With HSE06-D3(BJ)//r²SCAN+rVV10, we obtain for the reaction La* + 3 HCl(g) + 2 pyridine(g) → La vacancy holding 3 H + LaCl3(py)2(g) (py = pyridine) at a top La atom (originally bonded to 6 O) on pristine hexagonal La₂O₃(0001) (1.20 nm² cell) (remark: not checked against measurements) an energy change of the overall reaction per etched atom of -3.48 eV. Calculations on the reaction Y* + 3 F* + 3 Hhfac(g) → Y(hfac)3(g) + 3 HF(g) at the added Y atom (originally bonded to 6 F) on YF3(010) with one added YF3 unit (1.66 nm² cell) with HSE06-D3(BJ)//r²SCAN+rVV10 (remark: r2SCAN+rVV10 missed its lab check on which materials etch) yield an energy change of the overall reaction per etched atom of 1.45 eV. Calculations on the etch reaction 1/2 Sc2O3(s) + 3 CH3OH(g) → Sc(OCH3)3(g) + 1.5 H2O(g) of Sc₂O₃ (bulk) (Ia-3) with HSE06-D3(BJ)//r²SCAN+rVV10 (remark: only r2SCAN+rVV10 has a lab check's verdict) yield an energy change of the overall reaction per etched atom of 2.90 eV. With HSE06-D3(BJ)//r²SCAN+rVV10, we obtain for the etch reaction LaCl3(s) + PF3(g) → LaCl3(PF3)(g) of LaCl₃ (bulk) (P63/m) (remark: only r2SCAN+rVV10 has a lab check's verdict) an energy change of the overall reaction per etched atom of 3.18 eV. With HSE06-D3(BJ)//r²SCAN+rVV10, we obtain for the etch reaction SnF4(s) + en(g) → SnF4(en)(g) (en = ethylenediamine) of SnF₄ (bulk) (I4/mmm) (remark: only r2SCAN+rVV10 has a lab check's verdict) an energy change of the overall reaction per etched atom of -0.52 eV. Calculations on the reaction Al* + 3 F* + pyridine(g) → Al vacancy + AlF3(py)(g) (py = pyridine) at a top Al atom (originally bonded to 5 F) on amorphous AlF₃ (a-AlF₃) (1.39 nm² cell) with rev-vdW-DF2//r²SCAN+rVV10 (remark: not checked against measurements; one site of one small amorphous model) yield an energy change of the overall reaction per etched atom of 1.85 eV. Calculations on the reaction Zr* + 4 F* + PEt3(g) → Zr vacancy + ZrF4(PEt3)(g) at a top Zr atom (originally bonded to 6 F) on (100)-oriented β-ZrF₄ surface (1.54 nm² cell) with RPBE//r²SCAN+rVV10 (remark: not checked against measurements) yield an energy change of the overall reaction per etched atom of 0.14 eV. Calculations on the reaction Sc* + 3 F* + 2 SiBr4(g) → Sc vacancy + ScFBr2(g) + 2 SiFBr3(g) at a top Sc atom (originally bonded to 6 F) on ScF₃(100) (6-fold coordinated site) (1.62 nm² cell) with r²SCAN+rVV10 (remark: this method missed its lab check on which materials etch; includes a rearrangement of the surface; the vacancy's form may be peculiar to r2SCAN+rVV10) yield an energy change of the overall reaction per etched atom of 3.64 eV. Calculations on the reaction Zn* + 2 F* + Htfac(g) → Zn vacancy + ZnF(tfac)(g) + HF(g) (tfac = trifluoroacetylacetonate) at a top Zn atom (originally bonded to 5 F) on ZnF₂ (110) surface (1.65 nm² cell) with ωB97M-V//r²SCAN+rVV10 (remark: r2SCAN+rVV10 missed its lab check on which materials etch) yield an energy change of the overall reaction per etched atom of 3.31 eV. Calculations on the reaction Y* + 3 HCl(g) + N2H4(g) → Y vacancy holding 3 H + YCl3(N2H4)(g) at a top Y atom (originally bonded to 5 O) on clean Y₂O₃(111), bixbyite (D5_3) structure (1.94 nm² cell) with HSE06-D3(BJ)//r²SCAN+rVV10 (remark: not checked against measurements) yield an energy change of the overall reaction per etched atom of -1.70 eV. With ωB97M-V//r²SCAN+rVV10, we obtain for the reaction Al* + 3 F* + THF(g) → Al vacancy + AlF3(THF)(g) at a top Al atom (originally bonded to 3 F and 3 O) on fluorinated α-Al2O3(0001), with 10.2 F per nm² (in a rebuilt form of the surface, 1.37 nm² cell) (remark: not checked against measurements; the surface has many rebuilt forms, and lower ones may exist) an energy change of the overall reaction per etched atom of 2.91 eV. Calculations on the reaction Fe* + 3 F* + 2 Hhfac(g) → Fe vacancy + FeF(hfac)2(g) + 2 HF(g) at a top Fe atom (originally bonded to 5 F) on fivefold site of FeF₃(01-12) (1.33 nm² cell) with r²SCAN+rVV10 (remark: this method missed its lab check on which materials etch) yield an energy change of the overall reaction per etched atom of 3.66 eV. With ωB97M-V//r²SCAN+rVV10, we obtain for the reaction Ga* + 3 F* + HBr(g) → GaF2Br(g) + HF(g) at the added Ga atom (originally bonded to 6 F) on GaF₃(01-12) with a single GaF₃ unit added (2.01 nm² cell) (remark: r2SCAN+rVV10 missed its lab check on which materials etch) an energy change of the overall reaction per etched atom of 2.23 eV. Calculations on the reaction Ba* + 2 F* + 2 CO(g) → Ba vacancy + BaF2(CO)2(g) at a top Ba atom (originally bonded to 7 F) on BaF2(111) (1.48 nm² cell) with ωB97M-V//r²SCAN+rVV10 (remark: not checked against measurements) yield an energy change of the overall reaction per etched atom of 5.76 eV. With RPBE//r²SCAN+rVV10, we obtain for the reaction Cd* + 2 F* + Si(CH3)3(OCH3)(g) → Cd vacancy + CdF(OCH3)(g) + SiF(CH3)3(g) at a top Cd atom (originally bonded to 7 F) on CdF₂ (111) surface (1.50 nm² cell) (remark: r2SCAN+rVV10 missed its lab check on which materials etch) an energy change of the overall reaction per etched atom of 2.22 eV. With ωB97M-V//r²SCAN+rVV10, we obtain for the reaction Hf* + 4 Cl* + 2 iPrOH(g) → Hf vacancy + HfCl2(OiPr)2(g) + 2 HCl(g) at a top Hf atom (originally bonded to 4 O and 3 Cl) on chlorine-terminated m-HfO₂(-111) with a Cl surface density of 9.2 nm⁻² (1.31 nm² cell) (remark: r2SCAN+rVV10 missed its lab check on which materials etch; includes the strain of a crowded layer; may include a rearrangement of the surface) an energy change of the overall reaction per etched atom of 1.88 eV.